Simulation summary

With r²SCAN+rVV10, we obtain for gallium-doped Al₀.₆₇Sc₀.₃₃N, hexagonal BN-like polymorph with planarity enforced, 8.33% cation-site doping (epitaxially strained to the (0001) plane of the wurtzite phase at -1% biaxial strain, single Al₂₈Sc₁₆Ga₄N₄₈ SQS) an effective coordination number of aluminum of 3.4, a mean bond length around Al of 1.832 angstrom, an effective coordination number of scandium of 4.2, a mean bond length around Sc of 2.026 angstrom, an effective coordination number of gallium of 3.2 and a mean bond length around Ga of 1.848 angstrom.
With r²SCAN+rVV10, we obtain for planar-constrained hexagonal h-AlN with 16.7% of the cations replaced by Mg and 8.33% by Ta (epitaxially strained to the (0001) plane of the wurtzite phase at -3% biaxial strain, single Al₃₆Mg₈Ta₄N₄₈ SQS) an effective coordination number of aluminum of 3.3, a mean bond length around Al of 1.774 angstrom, an effective coordination number of magnesium of 3.5, a mean bond length around Mg of 1.904 angstrom, an effective coordination number of tantalum of 3.7 and a mean bond length around Ta of 1.896 angstrom.
Calculations on rocksalt-phase Al₀.₆₇Sc₀.₃₃N, O on 6.25% of anion sites, compensating cation vacancies on 2.08% of cation sites (cell and ions relaxed to zero stress, single Al₃₁Sc₁₆N₄₅O₃ SQS cell) with r²SCAN+rVV10 yield an effective coordination number of aluminum of 5.8, a mean bond length around Al of 2.058 angstrom, an effective coordination number of scandium of 5.9, a mean bond length around Sc of 2.159 angstrom, an effective coordination number of nitrogen of 5.7 and a mean bond length around N of 2.089 angstrom.
Calculations on Sr/Ti co-substituted wurtzite AlN with cation-site fractions of 8.33% Sr and 8.33% Ti (cell and ions relaxed to zero stress, single Al₄₀Sr₄Ti₄N₄₈ SQS cell) with r²SCAN+rVV10 yield an effective coordination number of aluminum of 3.9, a mean bond length around Al of 1.900 angstrom, an effective coordination number of strontium of 4.1, a mean bond length around Sr of 2.364 angstrom, an effective coordination number of titanium of 4.0 and a mean bond length around Ti of 1.945 angstrom.
With r²SCAN+rVV10, we obtain for B/La co-substituted wurtzite AlN with cation-site fractions of 4.17% B and 4.17% La (cell and ions relaxed to zero stress, single Al₄₄B₂La₂N₄₈ SQS cell) an effective coordination number of aluminum of 4.0, a mean bond length around Al of 1.894 angstrom, an effective coordination number of boron of 3.9, a mean bond length around B of 1.666 angstrom, an effective coordination number of lanthanum of 4.0 and a mean bond length around La of 2.286 angstrom.
Calculations on rs-Al₀.₆₇Sc₀.₃₃N with 16.7 cation% B (cell and ions relaxed to zero stress, single Al₂₄Sc₁₆B₈N₄₈ SQS cell) with r²SCAN+rVV10 yield an effective coordination number of aluminum of 5.1, a mean bond length around Al of 2.019 angstrom, an effective coordination number of scandium of 5.5, a mean bond length around Sc of 2.176 angstrom, an effective coordination number of boron of 3.0 and a mean bond length around B of 1.486 angstrom.
Calculations on wurtzite AlN containing 8.33 at.% boron relative to total cations ((0001) film, εxx = εyy = +3%, single SQS cell (Al₄₄B₄N₄₈)) with r²SCAN+rVV10 yield an effective coordination number of aluminum of 4.0, a mean bond length around Al of 1.911 angstrom, an effective coordination number of boron of 3.9, a mean bond length around B of 1.679 angstrom, an effective coordination number of nitrogen of 3.8 and a mean bond length around N of 1.877 angstrom.
Calculations on Zn/Si co-substituted wurtzite AlN with cation-site fractions of 16.7% Zn and 16.7% Si ((0001) film, εxx = εyy = +3%, single SQS cell (Al₃₂Zn₈Si₈N₄₈)) with r²SCAN+rVV10 yield an effective coordination number of aluminum of 3.9, a mean bond length around Al of 1.908 angstrom, an effective coordination number of zinc of 3.8, a mean bond length around Zn of 2.040 angstrom, an effective coordination number of silicon of 3.9 and a mean bond length around Si of 1.786 angstrom.